Compound & System & Method & Remark & ¹⁷O quadrupole coupling constant (C_Q) [MHz] \\
\hline
a-InGaZnO4 obtained at a quenching rate of 3 K ps⁻¹ & O atom (bonded to 2 In and 1 Ga; 3.33 Å from the defect) at interstitial H (charge +1; as a hydroxyl; nearest metals Zn at 2.4 Å, Zn at 2.5 Å, In at 2.6 Å, In at 2.8 Å and Ga at 3.3 Å) & HSE06 on r2SCAN geometries & such values missed their lab check; a learned potential made the glass & 5.78 \\